Computed values

InGaAlSb3 (space group P3m1, trigonal), Hg substitutional on In (site 1 of 2), 1 out of 6 by HSE (remark: doubtful: it includes the strain energy of another functional's geometry) => substitutional energy 0.94 eV
Mg3Au2In (space group P4/mmm, tetragonal) by HSE03+SOC (remark: doubtful) => density of electronic states g(E) within roughly 0.2 eV on either side of the Fermi level 0.301 states/eV per atom